2H-WS2, Sc atom occupying a W lattice site; DD-RSH-CAM; nearest-neighbour distance dNN of Sc (neighbour: S), charge -1 2.47 Å; Sc off-site displacement, q = -1 0.01 Å; nearest-neighbour distance dNN of Sc (neighbour: S), charge -2 2.47 Å; Sc off-site displacement, q = -2 0.01 Å